Calculated properties

## titanium(III) nitride (Fm-3m), close-packed A-type step (square microfacet) on the Ti-terminated (111) surface, vicinal (112), terrace width = 6.9 Å, step height = 1 layer, unreconstructed, minimum-energy edge termination (PBEsol, midpoint μ), CN_min = 3 (N), N excess vs bulk + terraces = 1.3 atoms/period
RPBE on rescaled PBEsol geometries results
remark: such dipoles came out smaller than the few measured ones
step dipole moment per period (positive if it lowers the work function): 0.433 D

## parallel bilayer of CdI2-type ZnBr2 on ZrSe2 midway between AbC AbC and AbC BcA stacking, stacking listed bottom to top, anions in uppercase, layers strained to a common in-plane lattice constant
HSE06-D3(BJ) on r2SCAN+rVV10 geometries results
remark: not checked against measurements; sensitive to the layer spacing, which this method didn't relax
energy relative to AbC AbC stacking: 25.83 meV per unit cell

## S migration along the Ti-terminated Ir(111)/TiN(111) coincidence interface, lattices matched 16:13 by surface cells, in-plane rotation 13.9°, TiN lattice strained to fit by 0.8% and 0.8%
RPBE results
remark: the same calculation in r2SCAN missed its lab check; an idealized interface
migration barrier of the pair of substitutional S and a vacancy on Ir sites (along [-101]): 3.08 eV
migration barrier of the pair of substitutional S and a vacancy on Ir sites (along [1-21]): 3.08 eV
migration barrier of the S interstitial or interstitialcy (along [-101]): 2.22 eV
migration barrier of the S interstitial or interstitialcy (along [1-21]): 2.22 eV

## gaseous NbMe3, name: trimethylniobium
binary-encounter-Bethe (BEB) theory on G0W0 levels//ωB97X-D3(BJ) results
remark: not checked against measurements
electron-impact ionization rate coefficient (Maxwellian electrons, kT = 2 eV): 1.2e-15 m³/s
electron-impact ionization rate coefficient (Maxwellian electrons, kT = 3 eV): 6.6e-15 m³/s
electron-impact ionization rate coefficient (Maxwellian electrons, kT = 5 eV): 3.3e-14 m³/s
electron-impact ionization rate coefficient (Maxwellian electrons, kT = 10 eV): 1.4e-13 m³/s

## protonolysis reaction WOFI3(g) + HI(g) → WOI4(g) + HF(g)
ωB97X-D3(BJ) results
W-I distance (new bond in the first product): 2.63 Å
W-I Mayer bond order (new bond in the first product): 1.11
Hirshfeld charge on the W in the first product: 0.48 e
H-F distance (new bond in the second product): 0.93 Å
H-F Mayer bond order (new bond in the second product): 0.97

## MgCl2(10-14) facet, ligand transfer Cl* + CF3COOH → CF3COO* + HCl, which hands CF3COO to a top Mg atom (originally bonded to 5 Cl), 1.56 nm² supercell
ωB97M-V//r2SCAN+rVV10 results
remark: not checked against measurements
adsorption energy before reaction (negative if bound): -1.00 eV
reaction energy (from the separated reactants to the separated products): -0.08 eV
reaction energy (from the separated reactants to the adsorbed products, before desorption): -0.50 eV
desorption energy of the gaseous product: 0.42 eV
reaction energy (from the separated reactants to the separated products, in the surface's lowest form found): -0.20 eV

## amorphous multicomponent oxide with In, Ga and Zn cations in a mole ratio of 2:3:1, O atom (bonded to 3 Ga; 2.92 Å from the defect) at an O vacancy holding two H (charge +2; as one H on metal and a hydroxyl; the missing O was bonded to 2 In and 2 Ga; nearest metals Ga at 1.9 Å, Ga at 2.4 Å, In at 2.5 Å, In at 3.0 Å and In at 3.4 Å)
LAK on r2SCAN geometries results
remark: such values missed their lab check; a learned potential made the glass
quadrupole coupling C_Q of ¹⁷O: 6.10 MHz

## an O vacancy near the interface of amorphous SiO2 on β-Ga2O3(-201), 6.1 Å into the β-Ga2O3 from interface 1, at a site bonded to 4 Ga
DFT (r2SCAN) results
remark: one site in one model; a metastable level in HSE06; not converged with the cell's size; the same calculation in HSE06 missed its lab check
transition level above valence band of β-Ga2O3 (+2/+1): 2.85 eV

## amorphous InGaO_x (In/Ga = 1/5), Ga atom (with a share of the trapped electrons; neighbours O at 1.92, 1.92 and 1.97 Å; nearest metal Ga at 2.50 Å; 1.87 Å from the defect) at an O vacancy (charge 0; the missing O was bonded to 4 Ga; nearest metals Ga at 1.9 Å, Ga at 1.9 Å, Ga at 2.4 Å, Ga at 2.8 Å and Ga at 3.1 Å)
LAK on r2SCAN geometries results
remark: such values missed their lab check; a learned potential made the glass; includes a lasting rearrangement of the glass
quadrupole coupling C_Q of ⁷¹Ga: -28.3 MHz
field-gradient asymmetry η: 0.74

## amorphous multicomponent oxide with In, Ga and Zn cations in a mole ratio of 2:1:3, O atom (bonded to 3 In and 1 Zn; 2.91 Å from the defect) at an O vacancy holding one H (charge +1; as H on metal; the missing O was bonded to 2 In and 2 Zn; nearest metals Zn at 1.8 Å, In at 2.0 Å, In at 2.5 Å, Zn at 2.7 Å and In at 3.5 Å)
HSE06 on r2SCAN geometries results
remark: such values missed their lab check; a learned potential made the glass; the sign means little, as η is near 1
quadrupole coupling C_Q of ¹⁷O: -2.80 MHz

## Ge(110) surface with H termination, reaction Si2Cl6(g) + H* → SiCl3* + SiHCl3(g) (exchange with a surface group; the two bonds swap partners) at a surface Ge atom, 1.36 nm² supercell
RPBE//r2SCAN+rVV10 results
remark: not checked against measurements
activation barrier (from the adsorbed state): 3.04 eV
transition-state energy (relative to the separated reactants): 3.25 eV
reverse barrier (from the adsorbed products): 2.98 eV
overall barrier (largest rise from any state to a later one, desorption included): 3.25 eV

## wurtzite aluminium nitride (P6_3mc), Sc–Be defect pair (Sc_Al–Be_Al), charge +1, spin 1, about C1 symmetry, nucleus: Al with 4 N at 1.87 to 1.89 Å, 1.89 Å from the atom with the most spin
PBEsol on HSE06 geometries results
remark: not a gapped ground state in this method
quadrupole coupling eQVzz/h of ²⁷Al: 4.36 MHz
net spin on the atom (in its Voronoi cell): 0.001 electrons

## Ir(111), with a quarter layer of O in fcc hollows (2×2), F atom (bonded to Ta, and to Ir of the surface; one of 2 alike) of intact adsorbed TaF5, coverage 0.98 per nm²
PBEsol ΔSCF on r2SCAN+rVV10 geometries results
remark: not checked against measurements; a bond of the surface opens
core-level F 1s binding-energy shift (relative to F bonded to Ta in gaseous TaF5, a mean over 5 such atoms, after adding the adsorbate-free surface's work function): -3.66 eV

## TiO2:Mg,Sb (rutile, 1 Mg_Ti + 2 Sb_Ti in 16 f.u.), most stable of the configurations tested, unstressed, monoclinic Cm
r2SCAN+rVV10 results
remark: not checked against measurements; the rutile cell can't hold a distortion that may lower it; its symmetry isn't settled
share of O in the valence band edge: 0.98
share of Ti in the conduction band edge: 0.93
share of O in the conduction band edge: 0.05

## Ru(0001), with a quarter layer of O in hcp hollows (2×2), C atom (bonded to 2 H, N and C; C-N 1.47 Å, C-C 1.52 Å; one of 2 alike) of intact adsorbed SiH2(NEt2)2, coverage 0.57 per nm²
RPBE ΔSCF on r2SCAN+rVV10 geometries results
remark: its lab check passed, but had no case like this; partly dissociated, with a bond stretched by over 18%; at best metastable, as a reacted form is lower; a bond of the surface opens
core-level C 1s binding energy (from the Fermi level, calibrated to one measured line): 285.49 eV

## amorphous multicomponent oxide with In, Ga and Zn cations in a mole ratio of 5:1:3, O atom (bonded to 3 In and 1 Zn; 2.40 Å from the defect) at interstitial H (charge -1; as H on metal; nearest metals In at 1.8 Å, In at 2.0 Å, Zn at 2.5 Å, Zn at 2.7 Å and In at 2.9 Å)
HSE06 on r2SCAN geometries results
remark: such values missed their lab check; a learned potential made the glass; usually not the lowest form at this charge
quadrupole coupling C_Q of ¹⁷O: -2.73 MHz